DFT results

Compound, Space group, Case, Method, Remark, Result
monoclinic C8H12Cu2O8P2(011) surface, "P21/c, #14", "H (out of HO) termination above H (out of CH2O3), O, half a layer of H, 3 H, Cu, H, CHO3 (out of CH2O3), O (out of HO) and CuC", r2SCAN+rVV10, -, magnetization integrated within the sphere around each topmost Cu atom 0.65 μ_B
tetragonal Ag2BaO2, "I41/amd, #141", "substitutional carbon on the oxygen site, in equilibrium with the host's decomposition products", r2SCAN with HSE06 band edges, -, formation energy in the +3 charge state with the Fermi level at the valence band maximum 6.89 eV; formation energy in the +2 charge state with the Fermi level at the valence band maximum 7.63 eV; formation energy in the +1 charge state with the Fermi level at the valence band maximum 8.73 eV; formation energy in the 0 charge state with the Fermi level at the valence band maximum 10.26 eV; formation energy in the -1 charge state with the Fermi level at the valence band maximum 12.53 eV; formation energy in the -2 charge state with the Fermi level at the valence band maximum 15.23 eV
Cu4SnP10, R3m, "S on P's site, site 9b at 0.16 0.84 0.83, in the growth that favours it most", r2SCAN with HSE06 band edges, -, formation energy in the +1 charge state with the Fermi level at the valence band maximum 0.06 eV; formation energy in the 0 charge state with the Fermi level at the valence band maximum 1.09 eV; formation energy in the -1 charge state with the Fermi level at the valence band maximum 2.92 eV
YScO3, P63cm, Mg on Sc's site, r2SCAN with HSE06 band edges, -, luminescence band width at 300 K for capture of an electron by the defect with charge 0 0.68 eV
perovskite HfSrS3, -, hafnium self-interstitial, r2SCAN with HSE06 band edges, further charges may be stable, trap level Et − Ev (+4/+3) 1.77 eV; trap depth Ec − Et (+4/+3) 0.55 eV; trap level Et − Ev (+2/+1) 2.26 eV; trap depth Ec − Et (+2/+1) 0.06 eV
zircon (ZrSiO4), -, substitutional lanthanum on the zirconium site adjacent to substitutional phosphorus on the silicon site, HSE06 hybrid DFT, -, metastable acceptor ionization energy (0/-1) 6.15 eV; metastable trap depth Ec − Et (0/-1) 0.30 eV; metastable trap level Et − Ev (-1/-2) 5.45 eV; metastable trap depth Ec − Et (-1/-2) 1.01 eV
rutile SnO2, -, "substitutional titanium on the tin site, at the allowed chemical potentials that minimize its formation energy", r2SCAN with HSE06 band edges, -, formation energy in the +2 charge state with the Fermi level at the valence band maximum 0.22 eV; formation energy in the +1 charge state with the Fermi level at the valence band maximum 0.01 eV; formation energy in the 0 charge state with the Fermi level at the valence band maximum 0.36 eV
Gd0.5Bi0.5VO4, "I41/amd, #141", random alloy, r2SCAN meta-GGA, -, average nearest-neighbor distance d(Gd–O) 2.41 Å; average nearest-neighbor distance d(Bi–O) 2.44 Å
triclinic SrCo2P2O8(1-11) surface, "P-1, #2", "O termination above Co, from the bulk band edges", r2SCAN+U, -, electron affinity (EA) 2.69 eV
monoclinic PdCaSi, "P21/c, #14", dilute Co solute, r2SCAN meta-GGA, it replaces Pd; with a chemical potential of -1.19 eV for the replaced atom, enthalpy of solution from the pure element 0.22 eV
triclinic BiAg6F12(001) surface, "P-1, #2", "Ag termination above F and AgF, from the bulk band edges", r2SCAN meta-GGA, -, electron affinity (EA) 6.34 eV
cubic Ni4MnEr, "F-43m, #216", dilute Ta solute, r2SCAN meta-GGA, it replaces Er; with a chemical potential of -1.14 eV for the replaced atom, enthalpy of solution from the pure element -0.49 eV